{"formula": "luzonite Ga3AlAs4", "sg": "P-43m", "case": "interstitial H, an ordered alloy", "xc": "DD-RSH-CAM", "remark": "a lower state may be missing; this method missed its lab check", "transition level above valence band (+1/-1) [eV]": 0.91, "transition level below conduction band (+1/-1) [eV]": 0.98}
{"formula": "quartz (SiO₂)", "sg": "P3₂21, trigonal", "case": "tin–germanium defect pair (SnSi–GeSi), total magnetization (μB): 1 for q = -1, 0 for q = -2", "xc": "r2SCAN meta-GGA", "remark": "the same atoms are lower as another defect; this method missed its lab check", "transition level above valence band (-1/-2) [eV]": 5.52, "transition level below conduction band (-1/-2) [eV]": 1.09}
{"formula": "extra Ta atom in amorphous fluorosilicate glass (SiOF) with 7% F", "case": "ground-state site in each structural model, averaged over models", "xc": "r2SCAN meta-GGA", "remark": "not checked against measurements; the glass is a bond-switching model", "transition level above valence band (+3/+2) [eV]": 1.36, "transition level above valence band (+2/+1) [eV]": 1.78, "transition level above valence band (+1/0) [eV]": 3.15}
{"formula": "orthorhombic Sb2Se3", "sg": "Pnma", "case": "F on Se's site, on the 4c site with 3 Sb neighbours at a mean 2.87 Å", "xc": "HSE06 hybrid DFT", "remark": "this method missed its lab check", "transition level above valence band (+1/-1) [eV]": 1.19, "transition level below conduction band (+1/-1) [eV]": 0.25}
{"formula": "zinc-blende GaSb", "sg": "F-43m, cubic", "case": "chromium at the gallium position (CrGa), most stable geometry for each charge state", "xc": "HSE06 hybrid DFT", "remark": "not checked against measurements", "transition level above valence band (0/-1) [eV]": 0.19, "pressure coefficient of the transition level's height above the valence band (0/-1) [meV/GPa]": 8, "pressure coefficient of the transition level's depth below the conduction band (0/-1) [meV/GPa]": 145}
{"formula": "4H-SiC", "sg": "P63mc", "case": "F on C's site next to Si on C's site, in its lowest form at each charge", "xc": "DD-r²SCAN", "remark": "not checked against measurements", "transition level above valence band (+1/0) [eV]": 2.96, "pressure coefficient of the transition level's height above the valence band (+1/0) [meV/GPa]": 13, "pressure coefficient of the transition level's depth below the conduction band (+1/0) [meV/GPa]": -10}
{"formula": "GaAlSb2", "sg": "P-4m2", "case": "Cr on Al's site, an ordered alloy", "xc": "HSE06 hybrid DFT", "remark": "spin-orbit coupling matters here, and is left out; less sure for a partly filled d or f shell; this method missed its lab check", "transition level above valence band (0/-1) [eV]": 0.39, "transition level below conduction band (0/-1) [eV]": 0.70}
{"formula": "diamond cubic Si", "case": "antimony–platinum defect pair (SbSi–PtSi), most stable geometry for each charge state", "xc": "r2SCAN meta-GGA", "remark": "the spin is unsure", "transition level above valence band (+1/0) [eV]": 0.39, "pressure coefficient of the transition level's height above the valence band (+1/0) [meV/GPa]": 2, "pressure coefficient of the transition level's depth below the conduction band (+1/0) [meV/GPa]": -20}
{"formula": "2H-AlN", "case": "iridium at the aluminum position (IrAl), total magnetization (μB): 1 for q = +1, 2 for q = 0", "xc": "HISS", "remark": "this method missed its lab check", "transition level above valence band (+1/0) [eV]": 2.62, "transition level below conduction band (+1/0) [eV]": 3.99}
{"formula": "zinc-blende CdTe", "sg": "F-43m", "case": "interstitial Si", "xc": "DD-RSH-CAM", "remark": "a lower state may be missing; spin-orbit coupling matters here, and is left out; this method missed its lab check", "transition level above valence band (+2/0) [eV]": 1.35, "transition level below conduction band (+2/0) [eV]": 0.61}
{"formula": "ordered In₀.₂₅Al₀.₇₅P", "sg": "P-43m, cubic", "case": "silicon at the indium position (SiIn), alloy with ordered site occupancies", "xc": "HSE06 + a hydrogenic model with r²SCAN's band mass", "remark": "the host's gap may be too narrow; this method missed its lab check", "transition level above valence band (+1/0) [eV]": 2.32, "transition level below conduction band (+1/0) [eV]": 0.08}
{"formula": "wurtzite GaN", "case": "vacancy–silicon defect pair (VGa–SiGa), total magnetization (μB): 2 for q = 0, 1 for q = -1", "xc": "HISS", "remark": "the spin is unsure; this method missed its lab check", "transition level above valence band (0/-1) [eV]": 1.93, "transition level below conduction band (0/-1) [eV]": 2.13}